At the HSE06 level, Pb2TiMnO6 (#123) shows a net spin moment of 0.30 μB/atom. At the PBEsol level, CrIn2O4 (#227) (remark: not the ground state) shows a net spin moment of 0.00 μB/atom. At the PW91 level, VSiC2 (#156) (in the MoSiC2 lattice) shows a net spin moment of 0.07 μB/atom. At the rSCAN level, a 2D sheet of CoC2N2S2 (ε_biax = +2% in plane) shows a net spin moment of 0.14 μB/atom. At the r2SCAN level, a 2D sheet of Ti2Sn2ReSe10 shows a net spin moment of 0.08 μB/atom. At the r2SCAN level, cubic perovskite LaFeO3 (under an applied pressure of 2.5 GPa) (remark: doubtful) shows a net spin moment of 0.80 μB/atom. Experimentally, LaFeO3 (orthorhombic perovskite, Pnma) at ambient pressure has a saturation moment per atom of 0.0088 μB (single crystal, in a saturating field, weak ferromagnetic moment of canted antiferromagnet, bulk). At the r2SCAN level, CoInMnO4 (C2/c) shows a net spin moment of 0.71 μB/atom. At the PBEsol level, WTi3O8 (#12) (remark: doubtful: the run may have ended in a false, metastable or unconverged electronic or spin state) shows a net spin moment of 0.06 μB/atom. According to PBE, K4Ni7Ge2 (#166) has a net spin moment of 0.15 μB/atom. At the PBE level, MnHfO3 (#161) (remark: not the ground state) shows a net spin moment of 1.00 μB/atom. At the WC level, MnFe3Ni3Co (Pmm2) shows a net spin moment of 1.77 μB/atom. According to PBEsol, FeCo2 (#160) (-3% isotropic strain within the (10-10) plane) has a net spin moment of 1.75 μB/atom. At the LDA level, Mn2FeTe3 (#155) (ε_biax = -2.25% in the (0001) plane, all other strains zero) shows a net spin moment of 1.45 μB/atom. According to PBE, Ni (#225) has a net spin moment of 0.64 μB/atom. As measured, it has a saturation moment per atom of 0.6 μB (bulk value). At the LDA level, CoNi2RuSi4 (Pm) (at 6 GPa) shows a net spin moment of 0.02 μB/atom. At the PBE level, Li2Cu2MoS4 (#121) shows a net spin moment of 0.22 μB/atom.